tetragonal Ta2N (tantalum nitride) (#136), (301) facet; r²SCAN; work function: 3.9 eV
hexagonal HoMn6Ge6 (holmium manganese germanide) (#191), (10-11) facet; r²SCAN; work function: 4.5 eV
tetragonal Ta2VB2 (tantalum vanadium boride) (#127), (100) facet; r²SCAN; work function: 4.0 eV
orthorhombic In3SbTe2(103) slab (#71); r2SCAN+rVV10; work function: 4.3 eV
YGa2 (P6/mmm), (10-12) surface; r²SCAN; work function: 3.5 eV
tetragonal NdPdSb2 (neodymium palladium antimonide) (#129), (101) facet; r²SCAN; work function: 4.5 eV
orthorhombic YNiSi2 (yttrium nickel silicide) (#63), (110) facet, non-spin-polarized; r²SCAN; work function: 3.2 eV
orthorhombic CoNi2Si6 (cobalt nickel silicide) (#71), (051) facet, non-spin-polarized; r²SCAN; work function: 5.0 eV
monoclinic Si13As9(101) slab (#10); r²SCAN; work function: 5.0 eV
hexagonal TaSi2(10-12) slab; r²SCAN; work function: 4.9 eV [observed: TaSi2 (P6222): work function 4.71 eV (298 K)]
tetragonal ErGa6 intermetallic (#125), (212) facet; r²SCAN; work function: 4.3 eV
ScTa2S6 (P-31m), (0001) surface; r2SCAN+rVV10; work function: 5.4 eV
hexagonal Sr2AlRhO6 (strontium aluminum rhodium oxide) (#194), (10-10) facet; r²SCAN; work function: 5.8 eV
monoclinic U2Mo2C3 (uranium molybdenum carbide) (#12), (100) facet; GGA-PBEsol; work function: 4.0 eV
cubic Ta2MoFe intermetallic (#225), (111) facet; r²SCAN; work function: 3.9 eV
orthorhombic Sc6Au5 intermetallic (#71), (012) facet; r²SCAN; work function: 3.2 eV
hexagonal Rh3Sn2Bi intermetallic (#191), (10-11) facet; r²SCAN; work function: 4.6 eV
trigonal Li8Sb (lithium antimonide) (#164), (20-23) facet; r²SCAN; work function: 2.9 eV
orthorhombic BaPt3Zn2 intermetallic (#65), (130) facet; r2SCAN+rVV10; work function: 3.9 eV
cubic ScRu2Sb (scandium ruthenium antimonide) (#225), (110) facet; GGA-PBEsol; work function: 4.1 eV
tetragonal SrMg2Pd2 intermetallic (#139), (112) facet; r²SCAN; work function: 3.5 eV
orthorhombic V2Mn5Co2Ga3 intermetallic (#71), (110) facet; r²SCAN; work function: 4.1 eV
tetragonal VTc4Si3 (vanadium technetium silicide) (#140), (110) facet; r²SCAN; work function: 4.9 eV
orthorhombic LiYB4 (lithium yttrium boride) (#65), (201) facet; r²SCAN; work function: 2.6 eV
tetragonal ZrAg2 intermetallic (#139), (103) facet; r²SCAN; work function: 4.0 eV
rhombohedral Ga5Bi2 intermetallic (#166), (0001) facet; r2SCAN+D4; work function: 4.1 eV
orthorhombic LiScPt intermetallic (#63), (011) facet; r2SCAN+rVV10; work function: 3.3 eV
hexagonal ScBC(0001) slab (#194); r²SCAN; work function: 3.8 eV
orthorhombic Ca3IrN3 (calcium iridium nitride) (#63), (010) facet; r²SCAN; work function: 3.0 eV
orthorhombic Ti5Pb3 intermetallic (#63), (001) facet; r²SCAN; work function: 3.6 eV
Sc6N5 (C2/m), (131) surface; r²SCAN; work function: 2.5 eV
Bi2Sb (P-3m1), (01-12) surface; r2SCAN+rVV10; work function: 4.2 eV